Computed values

rhombohedral GeSi4C2 in R3m, No. 160 by r2SCAN+D3(BJ)-ATM (remark: doubtful: it includes the strain energy of another functional's geometry) -> energy of formation 0.30 eV per atom
cubic cadmium lead selenide Cd3PbSe4 in Pm-3m, No. 221 by MS1 -> energy of formation -0.43 eV per atom
trigonal Al4Ga2Sb5P in P3m1, No. 156 by HSE06 hybrid DFT (remark: doubtful: it includes the strain energy of another functional's geometry) -> energy of formation -0.28 eV per atom
Ca2Cu2BiSb in P-4m2 by DFT (PBEsol) -> energy of formation -0.56 eV per atom
monoclinic ordered Hf0.5Ti0.5S1.25Se0.75 in Pm, No. 6 by rev-vdW-DF2 -> energy of formation -1.45 eV per atom
tetragonal Ti4HfC4P in I4/mmm, No. 139 by DFT-LDA (remark: doubtful: it includes the strain energy of another functional's geometry) -> energy of formation -0.76 eV per atom
Cr3W6Mo2 in C2/m by PET-OMat-S (machine-learned potential) -> energy of formation 0.08 eV per atom
rhombohedral hafnium tantalum vanadium carbide HfTa2VC3 in R3m, No. 160 by PET-OMat-S (machine-learned potential) -> energy of formation -0.64 eV per atom